DFT results

Q: What does SevenNet-l3i5 (machine-learned potential) give for monoclinic Al4Ni3Pt (space group Pm, No. 6)?
A: The bulk modulus K is 164 GPa.

Q: What does PET-OMAD-S (machine-learned potential) give for rhombohedral Mo2WNb2 (space group R-3m, No. 166)?
A: The bulk modulus K is 220 GPa.

Q: What does DFT (LDA) give for cubic Ca3Na2Te4 (space group P-43m, No. 215)?
A: The bulk modulus K is 22 GPa.

Q: What does PET-OMat-S (machine-learned potential) give for rhombohedral Al2BiTiO6 (space group R3, No. 146)?
A: The bulk modulus K is 162 GPa.

Q: What does MACE-MPA-0 (machine-learned potential) give for AuInSe2 (space group P3m1)?
A: The bulk modulus K is 29 GPa.

Q: What does vdW-DF-cx give for L12 TaIr3 (space group Pm-3m)?
A: The bulk modulus K is 360 GPa.

Task: estimate the EAM (force field) result for cubic Fe2Ta (space group Fd-3m, No. 227).
Answer: bulk modulus K 224 GPa

Task: estimate the DFT (LDA) result for t-tellurium.
Answer: bulk modulus K 41 GPa
In the lab, it shows a bulk modulus of 23 GPa (measurement temperature between 1 and 300 K).